First-principles data

Calculations on a (11-20)-oriented slab of BaO$_{6}$RhTe (ca. 8 Å thick, in the ordered crystal's own setting, outermost O sites occupied by Se) with HSE06 hybrid DFT yield a calculated energy gap of 0.00 eV.
With SevenNet-0 (machine-learned potential), we obtain for Ag$_{7}$Pd$_{5}$ (C2/m, No. 12) a G$_{H}$ of 24.15 GPa, a modulus of elasticity (Hill average) of 67.49 GPa, a Poisson's ratio from the Hill-averaged bulk and shear moduli of 0.397, a longitudinal wave speed c$_{L}$ in a polycrystal of 3.667 km/s, a transverse sound velocity v$_{t}$ of the polycrystalline aggregate of 1.513 km/s and an elastic Debye temperature θ$_{D}$ of 198.7 K.